Calculated properties

tetragonal PtTa₄ (100) (I4/m, No. 87), t_film = 10.6 Å | hybrid DFT (HSE06) | vacuum work function: 3.87 eV
tetragonal AlNiHf₄ (101) (P4/mcc, No. 124), t_film = 6.1 Å | r2SCAN+rVV10 | vacuum work function: 3.90 eV
LaBi3, (100) film, about 9 Å thick ({110} on the underlying tetragonal axes), with Mg for the outermost Bi | DFT (r2SCAN) | vacuum work function: 3.37 eV
tetragonal ordered Sr₀.₅Ca₀.₅Si₂ (100) (I4̄m2, No. 119), t_film = 6.5 Å | DFT (PBEsol) | vacuum work function: 3.60 eV
Ta3W2Mo (P4/mmm), (110) surface, 4.5 Å film | SCAN+rVV10 | vacuum work function: 4.72 eV
rhombohedral Mo₇Ta (101̄0) (R3̄m, No. 166), t_film = 3.9 Å | hybrid DFT (HSE06) | vacuum work function: 4.08 eV
orthorhombic InPd₂ (100) (Pnma, No. 62), t_film = 5.6 Å | DFT (PBEsol) | vacuum work function: 4.49 eV
orthorhombic Ni₂Pt₃Co₃ (100) (Immm, No. 71), t_film = 7.3 Å | DFT (PBEsol) | vacuum work function: 5.11 eV
tetragonal NiCo₂ (001) (I4₁/amd, No. 141), t_film = 15.5 Å | DFT (PBEsol) | vacuum work function: 4.79 eV
orthorhombic Ga₂NiCa (110) (Cmcm, No. 63), t_film = 7.4 Å | SG4 | vacuum work function: 3.88 eV
rhombohedral CuCo₃ (112̄0) (R3̄m, No. 166), t_film = 7.4 Å | DFT (PBEsol) | vacuum work function: 4.46 eV
rhombohedral GaAg₂Ca₄ (101̄1) (R3̄m, No. 166), t_film = 8.8 Å | optPBE-vdW | vacuum work function: 2.93 eV
monoclinic Al₃Ni₇ (010) (C2/m, No. 12), t_film = 7.3 Å | hybrid DFT (HSE06) | vacuum work function: 4.58 eV
orthorhombic Zn₂Ag₅Ba (010) (Immm, No. 71), t_film = 11.4 Å | hybrid DFT (HSE06) | vacuum work function: 3.54 eV
orthorhombic CuAgLa₂ (110) (Pmc2₁, No. 26), t_film = 3.7 Å | BEEF-vdW | vacuum work function: 3.62 eV
NiAg8 (I4/mmm), (110) surface, 18.0 Å film | DFT (r2SCAN) | vacuum work function: 4.26 eV